DFT (PBEsol) predicts that the CaF2-type platinum dialuminide (111) surface (13.6 Å thick) (remark: doubtful) has a DOS within ~0.2 eV of EF of 0.444 states/eV per atom.
r2SCAN meta-GGA predicts that the orthorhombic CoCu2Ni (110) surface (Pmmm) (4.1 Å thick) has a DOS within ~0.2 eV of EF of 0.689 states/eV per atom, a spin polarization around the Fermi energy of -58.91 % and a largest atomic spin magnetic moment of 1.998 μB.
DFT (PBE) predicts that the trigonal Pd3PtTe4 (10-10) surface (P-3m1) (10.8 Å thick) (remark: doubtful) has a DOS within ~0.2 eV of EF of 0.501 states/eV per atom.
DFT (PBEsol) predicts that the monoclinic ordered Hf0.5Zr0.5N (010) surface (C2/m) (4.8 Å thick) has a DOS within ~0.2 eV of EF of 0.618 states/eV per atom.
DFT (PBE) predicts that the rhombohedral C3HfNbW2 (11-20) surface (R3m) (4.7 Å thick) has a DOS within ~0.2 eV of EF of 0.578 states/eV per atom.
DFT (PBE) predicts that the orthorhombic FeMnNiPd (100) surface (Ama2) (8.6 Å thick) has a DOS within ~0.2 eV of EF of 0.779 states/eV per atom, a spin polarization around the Fermi energy of -51.02 % and a largest atomic spin magnetic moment of 3.762 μB.
DFT (PBE) predicts that a film, in (111) orientation, of nickel (Ni) (thickness ≈ 10 Å, Fe substituted for the outermost Ni) has a DOS within ~0.2 eV of EF of 1.337 states/eV per atom, a spin polarization around the Fermi energy of -61.34 % and a largest atomic spin magnetic moment of 2.468 μB.
r2SCAN meta-GGA predicts that the β-MnNi (110) surface (8.3 Å thick) has a DOS within ~0.2 eV of EF of 0.552 states/eV per atom, a spin polarization around the Fermi energy of -47.68 % and a largest atomic spin magnetic moment of 3.967 μB.